Calculated properties

formula	space group	case	method	remark	formation enthalpy [eV]
MnWO₄	P1̄, triclinic	neutral point defect v_W, 36-atom supercell, elemental reference states	HSE06	doubtful: it includes the strain energy of another functional's geometry	8.6